Computed values

At the ωB97M-V//ωB97X-D3(BJ) level, the gas-phase dissociation InMeI2⁻ → InMeI + I⁻ (remark: not checked against measurements) shows a 0 K dissociation energy of 1.61 eV.
According to ωB97M-V//ωB97X-D3(BJ), the gas-phase dissociation VO(OMe)3⁺ → V(OMe)3⁺ + O (remark: not checked against measurements) has a 0 K dissociation energy of 3.04 eV.
At the ωB97M-V//ωB97X-D3(BJ) level, loss of OCH2CF3 from gas-phase InCl2(OCH2CF3)⁺ to form InCl2⁺ (remark: not checked against measurements) shows a 0 K dissociation energy of 1.36 eV.
At the ωB97M-V//ωB97X-D3(BJ) level, the dissociation of CoOCl2⁻ into CoOCl and Cl⁻ in the gas phase (remark: not checked against measurements; the double hybrid and the other functionals disagree) shows a 0 K dissociation energy of 2.73 eV.